First-principles data

Task: estimate the PBE+U result for the neutral point defect V_Mo in hexagonal Mo2N5W3 (P-6m2) (calculated in a cell of 40 atoms).
Answer: density of states N(E) averaged over approximately EF ± 0.4 eV 0.460 states/eV per atom

Task: estimate the optB88-vdW result for orthorhombic NbS4W (Pmma).
Answer: density of states N(E) averaged over approximately EF ± 0.4 eV 0.509 states/eV per atom

Task: estimate the LAK result for the point defect N_C in hexagonal AlCNbTi (P-6m2) (with 12.5% nitrogen).
Answer: density of states N(E) averaged over approximately EF ± 0.4 eV 0.331 states/eV per atom

Task: estimate the rev-vdW-DF2 result for the point defect Cl_Se (site 4 of 4) in trigonal Se4TaW (P-3m1) (on 1 of 24 sublattice sites).
Answer: density of states N(E) averaged over approximately EF ± 0.4 eV 0.351 states/eV per atom

Q: What does DFT (PBE) give for orthorhombic Al3Pt5 (Pbam)?
A: The density of states N(E) averaged over approximately EF ± 0.4 eV is 0.276 states/eV per atom.

Task: estimate the DFT (r2SCAN) result for the point defect F_O (next to 1 Nb) in tetragonal Ba2FeNbO6 (P4/mmm) (with 16.7% fluorine).
Answer: density of states N(E) averaged over approximately EF ± 0.4 eV 0.198 states/eV per atom, spin polarisation near the Fermi level -60.51 %, total magnetic moment per cell 4.202 μ_B and highest spin moment of any atom 3.600 μ_B

Task: estimate the DFT (PBEsol) result for a two-dimensional (2D) nanosheet of Nb2SeTe3.
Answer: density of states N(E) averaged over approximately EF ± 0.4 eV 0.774 states/eV per atom

Q: What does DFT (PBEsol) give for the point defect N_C in rhombohedral CGePbSi (R3m) (with 25% nitrogen)?
A: The density of states N(E) averaged over approximately EF ± 0.4 eV is 0.172 states/eV per atom.

Q: What does DFT (r2SCAN) give for monoclinic MnNi3O4 (P2/m)?
A: The density of states N(E) averaged over approximately EF ± 0.4 eV is 0.022 states/eV per atom and the highest spin moment of any atom is 4.051 μ_B.

Q: What does DFT-LDA give for the neutral point defect Ti_Hf (site 2 of 2) in monoclinic Hf2N5NbTi2 (Cm) (calculated in a cell of 30 atoms)?
A: The density of states N(E) averaged over approximately EF ± 0.4 eV is 0.388 states/eV per atom.

Task: estimate the WC result for Sr2HfRuO6 (I4/m).
Answer: density of states N(E) averaged over approximately EF ± 0.4 eV 0.289 states/eV per atom, spin polarisation near the Fermi level -63.00 % and highest spin moment of any atom 1.234 μ_B

Task: estimate the DFT (PBE) result for a two-dimensional (2D) nanosheet of PtSe2Te2Zr (remark: doubtful: the average over energy may be far from the value at the Fermi level itself, and can even change the other way).
Answer: density of states N(E) averaged over approximately EF ± 0.4 eV 0.209 states/eV per atom